a-InGaZnO$_4$ cooled at a rate of 270 × 10¹² K/s, In atom (bonded to 5 O; 3.09 Å from the defect) at interstitial H (charge +1; as a hydroxyl; nearest metals In at 2.7 Å, Zn at 2.8 Å, In at 2.8 Å, In at 3.1 Å and In at 3.1 Å) by HSE06 on r²SCAN geometries (remark: such values missed their lab check, which had only other elements; a learned potential made the glass; includes a lasting rearrangement of the glass) → C_Q(¹¹⁵In) 333 MHz